compound	space group	case	method	remark	result
Ni8Si	I4/mmm	-	PBEsol+SOC	-	average DOS within approximately ±0.2 eV of the Fermi level 1.262 states/eV per atom; largest local magnetic moment (spin contribution) 0.331 μ_B; highest atom-resolved orbital moment mL in absolute value 0.022 μ_B
rhombohedral Ge3Si4C3	R3m, #160	[11-20] axis strained by +4.5%, remaining dimensions unchanged	rMS-RPBEl	-	average DOS within approximately ±0.2 eV of the Fermi level 0.110 states/eV per atom
Zr2TiWSi4	Pm	-	DFT (r2SCAN)	-	average DOS within approximately ±0.2 eV of the Fermi level 0.474 states/eV per atom
cubic Ba2FePbO6	Fm-3m, #225	at a pressure of 9 GPa	hybrid DFT (HSE06)	not the ground state	average DOS within approximately ±0.2 eV of the Fermi level 0.088 states/eV per atom; spin polarisation near the Fermi level 100 %; largest local magnetic moment (spin contribution) 3.595 μ_B
BaPt4Ag	F-43m	-	LDA (VWN)	-	average DOS within approximately ±0.2 eV of the Fermi level 0.548 states/eV per atom
Ta2Mn4GeSi	P4/mmm	-	hybrid DFT (HSE06)	doubtful: it relaxed to a cell whose proportions differ from the given one's by over 8%	average DOS within approximately ±0.2 eV of the Fermi level 0.301 states/eV per atom; spin polarisation near the Fermi level 12.93 %; VRH shear modulus G 58.06 GPa; VRH Young's modulus 148.1 GPa; elastic constant C11 181.9 GPa; elastic constant C12 62.71 GPa
tetragonal WCu3Ni4	I4/mmm, #139	-	DFT (r2SCAN)	-	average DOS within approximately ±0.2 eV of the Fermi level 0.562 states/eV per atom
HfMnC	P-62m	-1.6% biaxial strain in the (0001) plane	DFT (PBEsol)	-	average DOS within approximately ±0.2 eV of the Fermi level 0.628 states/eV per atom; elastic strain energy 10.80 meV atom⁻¹; average in-plane stress (tensile positive) -9.574 GPa
CaF2-type PtAl2	-	-	DFT (PBEsol)	-	average DOS within approximately ±0.2 eV of the Fermi level 0.393 states/eV per atom; average band velocity magnitude at EF 9.949 10⁵ m/s; VRH shear modulus G 41.69 GPa; VRH Young's modulus 113.8 GPa; elastic constant C11 186.5 GPa; elastic constant C12 116.7 GPa
hexagonal TiCu2Al	P6_3/mmc, #194	+1.5% (0001) biaxial strain, out-of-plane dimension fixed	hybrid DFT (HSE06)	-	average DOS within approximately ±0.2 eV of the Fermi level 0.251 states/eV per atom
YFe2N6	P6/mmm	-	DFT (PBEsol)	doubtful	average DOS within approximately ±0.2 eV of the Fermi level 0.284 states/eV per atom
monoclinic Re3SSe5	Cm, #8	-	r2SCAN-L	-	average DOS within approximately ±0.2 eV of the Fermi level 0.511 states/eV per atom